Simulation summary

Crystal & Space group & System & Method & Remark & Result \\
\hline
rhombohedral YOF & R$\bar{3}$m & As at the F position, μ$_{i}$ = μ$_{i}$(pure element) for every species & hybrid DFT (HSE06) & not checked against measurements & defect charge state q (E$_{F}$ at midgap) 2 e; defect formation energy ΔH$_{D}$,q (q = +4, E$_{F}$ = E$_{V}$) -2.35 eV \\
a free-standing (001) film of 6 cation layers cut from polar orthorhombic (Pca21) HfO2 & - & polar axis c, 1×2 cell, with 2 × (OH⁻ added on the positive face and H⁺ added on the negative face), doped with 2 N for O and 1 O vacancy per 52 Å² cell, dopants in the outermost cation layer at the polarization's positive face & LDA on r2SCAN+rVV10 geometries & not checked against measurements; includes a lasting rearrangement of the host & nitrogen incorporation energy with uptake of NH$_{3}$ and release of H$_{2}$O 2.338 eV per N \\
β-ZrF$_{4}$(100) with one added ZrF$_{4}$ unit & - & reaction Zr* + 4 F* + 4 HCOOH(g) → Zr(HCOO)4(g) + 4 HF(g) at the added Zr atom (originally bonded to 6 F), simulation cell with a 1.54 nm² cross-section parallel to the surface & RPBE//r2SCAN+rVV10 & r2SCAN+rVV10 missed its lab check on which materials etch & overall reaction energy per removed atom 1.64 eV \\
alpha-Al$_{2}$O$_{3}$ & - & C at the O position next to Zn at the Al position, charge 0, spin 1/2, about C1 symmetry, nucleus: O with 3 Al at 1.82 to 2.03 Å and 1 Zn at 2.11 Å, 2.55 Å from the atom with the most spin & hybrid DFT (HSE06) & this charge is never the stable one & ¹⁷O HFC principal value A$_{ii}$ (lowest in magnitude) -23.5 MHz; intermediate-magnitude principal value of the ¹⁷O hyperfine tensor -23.7 MHz; principal component of A(¹⁷O) with the largest absolute value -57.7 MHz; core correction A$_{1c}$ to the ¹⁷O Fermi-contact hyperfine coupling 9.00 MHz \\
AlN (0001) slab carrying 0.75 F per top Al plus 2.0 adsorbed HF per nm² & - & simulation cell with a 1.00 nm² cross-section parallel to the surface & r2SCAN+rVV10 & a rebuilt layer, which a real surface needn't reach; the polar slab has an unscreened field & VBM of the upper half of the slab vs. vacuum -8.44 eV; lowest unoccupied state in the upper half of the slab, referenced to the vacuum level -3.38 eV \\
protolytic elimination of HCl from Mo(OH)$_{3}$Cl$_{2}$ + H$_{2}$O to form Mo(OH)$_{4}$Cl in the gas phase & - & - & CCSD(T)//ωB97X-D3(BJ) & the same calculation in ωB97M-V missed its lab check on activation energies; its basis overbinds saddles with such heavy atoms, so the barrier is probably too low & 298 K activation enthalpy for the doublet channel measured from the separated-reactant asymptote 18.4 kJ mol⁻¹ \\
bare rutile SnO$_{2}$(110) & - & ordered monolayer of the carboxylic acid C3H6O2 (R-COOH → RCOO* + H*, R = ethyl, H* on a surface anion), 2.33 × 10¹⁴ molecules/cm², 1 per cell & rev-vdW-DF2 & this kind of calculation missed its lab check; sensitive to the slab's thickness; such changes were mostly too negative & vacuum level shift ΔE$_{vac}$ on coating, excluding band bending -2.16 eV \\
HfZrO4 & Pc & Al on Zr's site next to N on O's site, polar orthorhombic phase, Hf and Zr in alternate (001) planes, charge +1, spin 1/2, on the O site with 1 Hf and 2 Zr at a mean 2.11 Å, about C1 symmetry, nucleus: Hf with 6 O at 2.03 to 2.20 Å and 1 N at 2.34 Å, 2.34 Å from the atom with the most spin & r2SCAN on HSE06 geometries & the isotropic part lacks core polarization & isotropic hyperfine coupling constant of ¹⁷⁷Hf -17.8 MHz; ¹⁷⁷Hf anisotropic hyperfine parameter b (A∥ = a + 2b) -0.70 MHz \\
SiF$_{2}$N(CH$_{3}$)$_{2}$ adsorbed on the TiSi$_{2}$ (131) facet terminated by silicon and titanium (C54 structure, a axis shortest, c axis longest) & - & - & rev-vdW-DF2 & - & adsorbate net charge from Bader charge analysis -0.45 e; Δφ on adsorption at 1.11 nm² per adsorbate -0.11 eV; wavenumber of the stiffest harmonic adsorbate mode 3016 cm-1 \\
amorphous indium-zinc oxide (5:1 In:Zn) & - & O atom (bonded to 2 In and 1 Zn; to 2 In and 2 Zn without the defect; 2.63 Å from the defect) at an O vacancy holding two H (charge +2; as one H on metal and a hydroxyl; the missing O was bonded to 3 In; nearest metals In at 2.0 Å, In at 2.3 Å, In at 2.7 Å, Zn at 2.8 Å and In at 3.5 Å) & LAK on r2SCAN geometries & such values missed their lab check; a learned potential made the glass; the sign means little, as η is near 1 & C_Q (e²qQ/h) of ¹⁷O -1.60 MHz \\
β-Si$_{3}$N$_{4}$(0001) (NH$_{2}$: 6.0 nm⁻², NH: 6.0 nm⁻²) & - & band of the C-H stretch of CH3 bonded to N (mixed with the symmetric C-H stretch of CH3 bonded to N; the lower in wavenumber of 2 such; one mode per cell) at the reacting site before the step N-Hf(NH2)(NMe2)2* + NH3 → N-Hf(NH2)2(NMe2)* + HNMe2 (earlier: Hf(NMe2)4 binds at N-H and loses NMe2 as HNMe2, then NH3 replaces the grafted group's NMe2 with NH2, releasing HNMe2), cell covering 1.5 square nanometres & DFT-PBEsol & not checked against measurements & integrated IR absorption intensity per cell, polarised along the surface normal 53 km/mol \\
aluminum substituted on a Si site at the CSL interface between C54-type TiSi$_{2}$(001) and Ta-terminated WC-type TaN(0001) & - & on Si site 1.2 Å from the interface plane, solute coverage 1 atom/1.38 nm², coincidence of 7:19 surface cells, twist angle 4.2°, in-plane strain in TaN of -1.2% and -1.8%, axes ordered a < b < c & DFT (r2SCAN) & not checked against measurements; an idealized interface, with no sites tried inside the TaN; the host has moments that may be an artifact & E$_{seg}$ vs. substitutional solute in bulk TiSi$_{2}$ (E$_{seg}$ < 0: segregation favored) -0.25 eV \\
added V atom in a-Zr$_{41}$Si$_{11}$N$_{48}$ & - & geometry-optimized from the largest cavities, site average & RPBE on r2SCAN geometries & not checked against measurements; a learned potential made the glass & solution energy relative to bulk V 0.36 eV \\
ZrN/Zn$_{0.67}$Mg$_{0.33}$O/ZrN stack in short circuit ((0001)-oriented wurtzite film, N-terminated (111) electrodes) & - & idealized single-domain stack with sharp interfaces, film of 8 cation planes with minority cations ordered in zigzag chains, its in-plane lattice imposed on ZrN (NaCl prototype) & r2SCAN+rVV10 & not checked against measurements; an electrode reconstructed & out-of-plane strain ε$_{zz}$ in the middle of the film (vs. bulk at the same in-plane lattice constants) -0.2 % \\
gas-phase reaction of Si(CH$_{3}$)$_{3}$(N(CH$_{3}$)$_{2}$) with PH$_{3}$ giving CH$_{3}$Si(CH$_{3}$)$_{2}$PH$_{2}$ and HN(CH$_{3}$)$_{2}$ & - & - & transition-state theory with Eckart tunneling on ωB97M-V//ωB97X-D3(BJ) & this method missed its lab check on rates & log10 of the bimolecular rate constant in cm³/(molecule·s) at 100 °C (high-pressure limit) -34.8; log10 of the bimolecular rate constant in cm³/(molecule·s) at 200 °C (high-pressure limit) -30.4; log10 of the bimolecular rate constant in cm³/(molecule·s) at 300 °C (high-pressure limit) -27.5; log10 of the bimolecular rate constant in cm³/(molecule·s) at 400 °C (high-pressure limit) -25.5 \\
isolated Cr adatom on Cu(100) & - & - & transition-state theory on PBEsol with r2SCAN+rVV10's prefactor & the same calculation in r2SCAN+rVV10 missed its lab check on barriers & adatom hop rate per path along the easy diffusion direction at 25 °C 110000 s⁻¹; adatom hop rate per path along the easy diffusion direction at 100 °C 3.5e+06 s⁻¹; adatom hop rate per path along the easy diffusion direction at 250 °C 1.8e+08 s⁻¹; adatom hop rate per path along the easy diffusion direction at 400 °C 1.6e+09 s⁻¹ \\
pristine anatase TiO$_{2}$(101) & - & surface O atom (bonded to 2 Ti, and to Mo of the adsorbate; 0.1 Å above the adsorbate-free surface's top heavy atom) beside intact adsorbed MoOCl4, coverage 0.86 × 10¹⁴ cm⁻² & r2SCAN+rVV10 & partly dissociated, with a bond stretched by over 18%; at best metastable, as a reacted form is lower & length of the shortest oxygen–titanium bond 2.07 angstrom; longest O-Ti bond distance 2.10 angstrom; O–Mo bond length to the adsorbate 1.90 angstrom \\
wurtzite GaN & P6$_{3}$mc & Li at the Ga position next to S at the N position, charge 0, spin 1/2, about Cs symmetry, nucleus: S with 3 Ga at 2.23 to 2.25 Å and 1 Li at 2.25 Å, part of the defect, 3.19 Å from the atom with the most spin & hybrid DFT (HSE06) & the isotropic part lacks core polarization & isotropic hyperfine parameter a for ³³S 11.1 MHz; b(³³S) [A∥ = a + 2b] 3.48 MHz \\
*N$_{2}$H$_{4}$ → *NH$_{2}$NH + *H over Pt(111) & - & - & RPBE//rev-vdW-DF2 & not checked against measurements & reaction energy relative to isolated adsorbed species, without coadsorbate interactions 0.37 eV \\
CH3CH2OH adsorbed on Mo(110) precovered with 2.7 CH2CHCH2 per nm² & - & 1.12 nm² cell & RPBE//rev-vdW-DF2 & the same calculation in rev-vdW-DF2 missed its lab check on clean surfaces & E$_{ad}$ (negative = bound) 0.22 eV; coverage-induced change in adsorption energy from the clean surface (positive if weaker) 0.36 eV \\
amorphous indium-gallium oxide (1:5 In:Ga) & - & Ga atom (neighbours O at 1.89, 1.92, 1.97, 1.99 and 2.25 Å; nearest metal Ga at 2.76 Å; 1.4 Å from the defect) at an O vacancy with one H 3.3 Å away (charge 0; as H on metal; the missing O was bonded to 3 Ga; the metals nearest to the vacant site are Ga at 1.4 Å, Ga at 1.8 Å, Ga at 2.2 Å, Ga at 3.2 Å and Ga at 3.6 Å) & HSE06 on r2SCAN geometries & a learned potential made the glass; this form is never the stable one in HSE06 & site-projected s spin magnetisation (PAW sphere) 0.023 electrons; l = 1 projected spin population in the atom's PAW augmentation sphere 0.037 electrons; local d spin magnetization in the PAW sphere 0.018 electrons \\
RuAl & Pm-3m & randomly placed Sn atoms on Al sites, 11.8 per 100 lattice sites, or 24% of the Al sites & r2SCAN on PBEsol geometries & - & density of states at the Fermi level 0.74 states/(eV atom) \\
Sb at an W site in a-W$_{39}$Si$_{23}$N$_{38}$ & - & average over sites & DFT (r2SCAN) & not checked against measurements; a learned potential made the glass & substitution energy relative to bulk Sb and bulk W 1.89 eV \\
wet-etch reaction in which aqueous HF$_{2}$⁻ breaks the Si-Si bond of silicon modeled as a SiH$_{2}$(SiH$_{3}$)-SiH$_{3}$ cluster & - & without additional explicit water molecules, etchant 1 mol L⁻¹, associative route & B3LYP-D4/C-PCM & this method missed its lab check; with so few waters the barrier may be far off & increase in Gibbs energy at 25 °C across the pair of points setting the barrier in ωB97M-V 100.4 kJ mol⁻¹ \\
F on O's site in amorphous In-Ga-Zn oxide (In:Ga:Zn = 1:2:1) & - & at an O site originally bonded to Ga at 1.85 Å, Ga at 1.86 Å, In at 2.22 Å & DD-PBE0 & a learned potential made the glass; not checked against measurements; one site in one model & Fermi level, counted upwards from the conduction band minimum, at which the ion takes two electrons and parts into a neutral O vacancy and a distant ion (charge +1) 0.29 eV \\
ScAl & Pm$\bar{3}$m & vacancy-mediated migration of Ir, occupying the Al lattice site, associated with a missing Al atom & RPBE on r2SCAN geometries & the same calculation in r2SCAN missed its lab check; the whole cell distorts, so it may depend on the cell's size; an upper bound & Q at fixed vacancy concentration 2.25 eV \\
aqueous conversion of [Ca(C4H4O6)(OH)(H2O)4]⁻ (distorted octahedral, singlet, ligand bound by 1 carboxyl O, protonated at alcohol O ×2) to [Ca(C4H3O6)(H2O)5]⁻ (pentagonal bipyramidal, singlet, ligand bound by 1 alcohol O and 1 carboxyl O, protonated at alcohol O) & - & balanced by liquid water; ligand, in any protonation state: L-tartrate & r2SCAN-D4/SMD//B3LYP-D4 with no outer waters & not checked against measurements & standard Gibbs energy change (ΔG°, 25 °C) 4.9 kJ mol⁻¹ \\
the aqueous cleavage of the In-N bond of In(OH)2(H2O)-NH2 (a cluster model of InN) by HCl & - & 3 further explicit waters, etchant at 1 mol/L, its parts already together, a path on which the metal first binds the new group & ωB97M-V/SMD//B3LYP-D4 & this method missed its lab check; the metal has fewer neighbors than in many solids, so may react far more easily than its film; the metal may hold too few waters; ωB97M-V's barriers on metals are below measured ones & Δ‡G at 25 °C (greatest increase from the reactants or any preceding local minimum) 49.9 kJ mol⁻¹; log10 of the Eyring rate constant per bond (s⁻¹) at 25 °C and 1 M preassociated etchant 4.0 \\
gaseous HfO2 & - & name: hafnium dioxide & G0W0@ωB97X-D3(BJ)//ωB97X-D3(BJ) & not checked against measurements & binding energy of occupied level 7, counted from the highest, with levels of like energy grouped 25.3 eV; binding energy of occupied level 8, counted from the highest, with levels of like energy grouped 25.8 eV \\
pristine GaAs(110) & - & recoil ejection of As from the surface, As on top of the slab, bound to the surface by 3 As-Ga bonds, kicked 50° off the outward normal along a random unobstructed azimuth, 1.35 nm² lateral cell, 0 K & DFT (r2SCAN) & - & mean length of its As-Ga bonds to the surface before the kick 2.44 angstrom; Bader partial charge on the recoil arsenic atom before it is kicked -0.60 e; pre-recoil average Bader net charge of the gallium atoms bonded to it 0.66 e \\
wurtzite BeO & P6$_{3}$mc & B at the Be position next to Li at the Be position, lowest formation energy configuration for each q & HSEsol & the pair may not be bound; not checked against measurements & charge-state -2 relaxation volume, Fermi level pinned to the valence band edge 10.7 Å3; Ω$_{rel}$ for q = -2 with E$_{F}$ at the conduction-band minimum -5.1 Å3; biaxial strain coefficient of the formation energy ((001) plane, tensile strain positive) in charge state -2, Fermi energy at the valence-band maximum -405 meV/%; lowest slope of formation energy vs. tensile strain among defect orientations, uniaxial stress along [100], charge -2, Fermi level at the valence band maximum -186 meV/%; max ∂E$_{form}$/∂ε for [100] uniaxial stress, tension positive, maximum taken over orientations, charge state q = -2, ε$_{F}$ = VBM -89 meV/% \\
zinc blende Si$_{0.5}$Ge$_{0.5}$ & - & Sn at the Ge position next to a Si vacancy, an ordered alloy, charge +1, spin 1/2, about Cs symmetry, nucleus: Si with 4 Ge at 2.40 Å, 6.09 Å from the atom with the most spin, mean of 2 alike & hybrid DFT (HSE06) & sensitive to the k-mesh; the isotropic part lacks core polarization & isotropic ²⁹Si hyperfine parameter A$_{iso}$ -6.40 MHz; silicon-29 dipolar hyperfine coupling constant (A∥ − A$_{iso}$)/2 -1.91 MHz \\